Simulation summary

Sc5Ge3 [P63/mcm], -3% biaxial strain in the (0001) plane by MS0 (remark: doubtful: the average over energy may be far from the value at the Fermi level itself, and can even change the other way) → N(E) within ~0.4 eV of E_F 0.512 states/eV per atom